DFT results

| Compound | Space group | System | measured | Theory | Remark | Result |
|---|---|---|---|---|---|---|
| CrAgP₂Se₆ | C2, No. 5 | - | - | rev-vdW-DF2 | - | mean layer spacing 6.676 angstrom |
| Ir₃Co | Imm2, No. 44 | - | - | GGA-PBE | - | theoretical E_gap 0.00 eV |
| AlGaN2 | Cm | - | - | GGA-PBE | - | largest normal-mode wavenumber at the simulation cell's Brillouin-zone center 696.4 cm-1; mixing enthalpy with respect to P63mc GaN and P63mc AlN 3.549 meV/atom |
| GaAl4P5 | Imm2 | (100) surface, 3.9 Å film | - | MACE-MPA-0+D3(BJ) (machine-learned potential) | - | specific surface energy 0.99 J m-2 |
| ZnP₂O₆ | C2/c, No. 15 | (001) slab, 4.7-Å-thick slab | - | PBE0@PBE | - | VBM depth below vacuum 10.03 eV |
| Ga₂InPAs₂ | P3m1, No. 156 | selenium dopant on an arsenic site (next to 1 Ga and 3 In), 25% Se substitution | - | GGA-PBEsol | - | theoretical energy gap between occupied and unoccupied states 0.000 eV |
| ordered Mg₀.₅Zn₀.₅O | - | (112̄0) surface slab, thickness ≈ 8 Å, indexed as {110} in the underlying cubic cell, Cu substituted for the outermost Zn | - | GGA-PBEsol | - | avg. NN distance rNN 1.907 angstrom; thickness t measured between outermost atomic centres 6.384 angstrom; substituent–host NN distance in the slab 1.828 angstrom |
| AlTi₄Si₃ | I4/mmm, No. 139 | arsenic dopant on a silicon site (next to 4 Si and 8 Ti), 8.33% As substitution | - | r²SCAN | - | a 5.509 angstrom; unit cell dimension c 7.766 angstrom; average distance from the impurity site to the 12 nearest atoms 2.791 angstrom; volume change per atom 0.801 % |
| ordered Hg₀.₈Zn₀.₂Se | R3m, No. 160 | - | - | Stillinger-Weber (force field) | without LO-TO splitting | top zone-centre optical mode 310 cm-1 |
| Ga₃InSe₂S₂ | P3m1, No. 156 | neutral vacancy on the sulfur sublattice (next to 3 Ga), 32-atom supercell | - | HSEsol | - | theoretical energy gap between occupied and unoccupied states 0.715 eV |
| NbW | Cmmm, No. 65 | - | - | PET-OMat-S (machine-learned potential) | - | formation energy from the elements -0.03 eV atom⁻¹ |
| ordered In₀.₈Ga₀.₂P | R3m, No. 160 | - | - | PET-OMat-S (machine-learned potential) | - | volume per atom 25.3 A^3/atom |
| GaAs | I-4m2 | neutral As interstitial, under -3% of biaxial strain in the (001) plane, 32-atom cell, As-rich | - | GGA-PBEsol | - | energy of formation 3.72 eV |
| Ni | - | (111) slab, 10.0-Å-thick slab | Ni (Fm-3m): mean surface energy = 2.28 J/m² (crystal-vapor) | ADP (force field) | - | specific surface energy 2.00 J m-2 |
| AlScCO | P6₃mc, No. 186 | neutral hydrogen in an interstitial position, 32-atom supercell, referenced to the pure elements | - | MACE-MPA-0 (machine-learned potential) | - | energy of formation 0.76 eV |
| Ga₂Zr₃ | P4/mbm, No. 127 | (100) slab, 10.9-Å-thick slab | - | r²SCAN | - | theoretical E_gap 0.00 eV |
| Ga₃SbAs₂ | P3m1, No. 156 | neutral vacancy on the arsenic sublattice (site 1 of 4), 48-atom supercell | - | vdW-DF | - | theoretical energy gap between occupied and unoccupied states 0.000 eV |
| CuAu₃ | Pm3̄m, No. 221 | (111) slab, 4.6-Å-thick slab | - | PBE+D3 | doubtful: the k-mesh, or the interpolation on it, may be too coarse | E_vac − EF 5.10 eV |
| WGeSi | Cmcm, No. 63 | (100) slab, 9.2-Å-thick slab | - | WC | doubtful | mean density of states in a window of roughly ±0.2 eV centred on EF 0.502 states/eV per atom |
| fluorite-type CoSi₂ | - | (111) slab, 9.2-Å-thick slab | - | GGA-PBEsol | - | avg. NN distance rNN 2.292 angstrom; slab thickness between the outermost nuclei 7.543 angstrom; minimum nearest-neighbour distance 2.273 angstrom |
| SnGe₂SeTe₂ | P3m1, No. 156 | (112̄0) slab, 4.2-Å-thick slab | - | GGA-PBE | - | theoretical E_gap 0.61 eV |
| Hf2TiC3 | Immm | - | - | GGA-PBEsol | - | a 3.192 angstrom; lattice parameter b 4.521 angstrom; unit cell dimension c 9.562 angstrom; density ρ 10.61 g cm⁻³; avg. NN distance rNN 2.235 angstrom; minimum nearest-neighbour distance 2.217 angstrom |
| BiSbScFeO6 | R3 | - | - | SevenNet-0 (machine-learned potential) | - | single-crystal elastic constant C44 24.36 GPa; largest normal-mode wavenumber at the simulation cell's Brillouin-zone center 617.9 cm-1; mixing enthalpy with respect to R3 Bi₂ScFeO₆ and R3 Sb₂ScFeO₆ 0.037 meV/atom; ν_VRH 0.253; longitudinal wave velocity of the polycrystalline aggregate 3.814 km/s; polycrystalline shear wave velocity 2.193 km/s |
| AcH₂ | Fm3̄m, No. 225 | - | a = 5.67 Å (CaF2 type, composition AcH2+x, x not established, X-ray diffraction), density = 8.35 g/cm³ (CaF2 type, hydrogen content uncertain, AcH2+x, X-ray diffraction) | r²SCAN | - | a 5.919 angstrom; density ρ 7.336 g cm⁻³; avg. NN distance rNN 2.563 angstrom; minimum nearest-neighbour distance 2.563 angstrom |